Computed values

| formula | space group | system | method | remark | result |
|---|---|---|---|---|---|
| CaNi2O5 | Cmcm | - | PBEsol+DMFT | not the ground state | largest lasting moment of a d shell in the paramagnet 1.074 μB; largest instantaneous moment of a d shell 1.517 μB |
| CsPdO6I | P312 | - | PBEsol+DMFT | - | largest lasting moment of a d shell in the paramagnet 0.000 μB; largest instantaneous moment of a d shell 1.112 μB |
| K2PdS2 | Pbam | - | PBEsol+DMFT | - | largest lasting moment of a d shell in the paramagnet 0.000 μB; largest instantaneous moment of a d shell 0.790 μB |
| Mn2B | I4/mcm | - | PBEsol+DMFT | - | largest lasting moment of a d shell in the paramagnet 0.363 μB; largest instantaneous moment of a d shell 1.996 μB |
| SrFeGa4 | Pmma | - | PBEsol+DMFT | - | largest lasting moment of a d shell in the paramagnet 0.776 μB; largest instantaneous moment of a d shell 1.854 μB |
| Ta4Co5 | - | thin (100)-oriented layer, ~12 Å thick ({110} of the parent cubic lattice) | PBEsol+DMFT | - | largest lasting moment of a d shell in the paramagnet 0.325 μB; largest instantaneous moment of a d shell 1.513 μB; mass enhancement of the quasiparticles 1.383 |
| CuS | F-43m | - | PBEsol+DMFT | - | largest lasting moment of a d shell in the paramagnet 0.030 μB; largest instantaneous moment of a d shell 0.556 μB; mass enhancement of the quasiparticles 1.037 |
| ZnCr2Te4 | Fd-3m | Zn_i^0, 28-atom host supercell | PBEsol+DMFT | - | largest lasting moment of a d shell in the paramagnet 3.772 μB; largest instantaneous moment of a d shell 3.934 μB |
| Ni3P | Cmcm | - | PBEsol+DMFT | - | largest lasting moment of a d shell in the paramagnet 0.040 μB; largest instantaneous moment of a d shell 0.993 μB; mass enhancement of the quasiparticles 1.336 |
| τ-MnAl | P4/mmm | Lu_Mn, 1-in-16 replacement | PBEsol+DMFT | - | largest lasting moment of a d shell in the paramagnet 2.884 μB; largest instantaneous moment of a d shell 3.185 μB |
| SrCoSeO6 | P312 | - | PBEsol+DMFT | - | largest lasting moment of a d shell in the paramagnet 0.978 μB; largest instantaneous moment of a d shell 1.538 μB |
| TaNi2S3 | P2_1/m | - | PBEsol+DMFT | - | largest lasting moment of a d shell in the paramagnet 0.170 μB; largest instantaneous moment of a d shell 1.034 μB; mass enhancement of the quasiparticles 1.415 |
| FeCo4 | R-3m | (0001) surface, 12.0 Å thick layer | PBEsol+DMFT | - | largest lasting moment of a d shell in the paramagnet 2.282 μB; largest instantaneous moment of a d shell 2.599 μB |
| Mn2Fe4CoNi5 | Pmm2 | - | PBEsol+DMFT | - | largest lasting moment of a d shell in the paramagnet 2.627 μB; largest instantaneous moment of a d shell 3.061 μB |
| Ti4MnAu3 | P4/mmm | Zr_Ti (13-fold site), 25% Zr-doped | PBEsol+DMFT | - | largest lasting moment of a d shell in the paramagnet 0.538 μB; largest instantaneous moment of a d shell 1.843 μB |
| BaRh2P2 | I4/mmm | Fe_Rh, 1-in-10 replacement | PBEsol+DMFT | - | largest lasting moment of a d shell in the paramagnet 0.449 μB; largest instantaneous moment of a d shell 1.753 μB |